Simulation summary

intermetallic Mn3Co5 [Im-3m, No. 229] by MEAM (force field) (remark: without LO-TO splitting) → top optical phonon 258 cm-1